First-principles data

According to r2SCAN+rVV10, the band of the scissor of CH2 bonded to C and N (mixed with the scissor of CH2 bonded to two C; 3 modes per cell) at the reacting site after the step O-H* + SiMe3(NC4H8) → O-SiMe2(NC4H8)* + CH4 on hydroxylated α-cristobalite SiO$_2$(101) (single silanols, 4.9 OH/nm²) (1.6 nm² cell) (remark: not checked against measurements; the product may have lower forms) has an infrared band strength per cell for out-of-plane polarisation of 1.0 km/mol.